Simulation summary

Within r2SCAN+rVV10, the reaction BH2* + H* → BH* + H2(g) (elimination from an adsorbed fragment; the group's H leaves with the other site's H, and its B atom bonds to that site) at two bonded surface atoms (Si-BH2 and Si-H) on silicon (110) passivated with hydrogen except at the sites involved (lateral cell size 1.25 nm²) is found to have a difference in surface-normal dipole per cell, reacted surface without any gaseous product minus the step's starting surface (positive towards the vacuum) of -0.03 e Å.

Within r2SCAN+rVV10//rev-vdW-DF2, SiIN(CH3)2 on tetragonal MoSi2(112) with Si termination (remark: the same calculation in rev-vdW-DF2 missed its lab check; some starts fell apart, so it may be short-lived) is found to have a formation energy with respect to gaseous CH4, NH3, SiH4, HI and H2 of -0.48 eV.